Computed values

## HfZrO4 in P21, Ga on Hf's site, an ordered alloy
DFT-r2SCAN results
QTAIM charge of the Ga atom with the defect in the +1 charge state: 2.02 e
QTAIM charge of the Ga atom with the defect in the -1 charge state: 2.00 e

## greenockite (CdS), Ga-for-Cd substitution
r2SCAN+rVV10 results
QTAIM charge of the Ga atom with the defect in the +1 charge state: 1.36 e

## fluorinated β-Ga2O3 (010) surface with an F coverage of 11.6 nm⁻², top Ga atom (originally bonded to 3 F and 2 O) carrying 1 OCH3 (the surface has 1 F fewer), surface area of 1.37 nm² per cell
r2SCAN+rVV10 results
remark: the surface is metastable, as it has a lower form
Bader atomic charge of Ga: 2.06 e
Σq_Bader over the ligands: -0.59 e
Ga atom outward displacement: 0.01 Å
minimum Ga-surface bond length: 1.86 Å
number of surface bonds retained by the Ga atom: 4

## hexacoordinate site on the (01-12) face of GaF3, top Ga atom (originally bonded to 6 F) carrying 1 Cl (the surface has 1 F fewer), surface area of 2.01 nm² per cell
r2SCAN+rVV10 results
Bader atomic charge of Ga: 2.10 e
Ga atom outward displacement: 0.05 Å
minimum Ga-surface bond length: 1.93 Å
number of surface bonds retained by the Ga atom: 5

## monoclinic Al3 N4 Y1 in Cm, Ga-for-Y substitution, chemically ordered alloy
DFT-r2SCAN results
QTAIM charge of the Ga atom with the defect in the +2 charge state: 1.52 e
QTAIM charge of the Ga atom with the defect in the 0 charge state: 1.62 e

## alpha-GeSe in Pnma, Ga-for-Ge substitution
r2SCAN+rVV10 results
QTAIM charge of the Ga atom with the defect in the +1 charge state: 1.02 e
QTAIM charge of the Ga atom with the defect in the 0 charge state: 0.75 e
QTAIM charge of the Ga atom with the defect in the -1 charge state: 0.55 e

## clean AlAs(110), reaction Ga (adatom) + Al (top layer) → Ga (top layer) + Al (adatom) (incorporation of an adatom), 1.36 nm² cell
r2SCAN+rVV10 results
remark: includes a rearrangement of the surface
Bader charge of the Ga atom (as an adatom): 0.14 e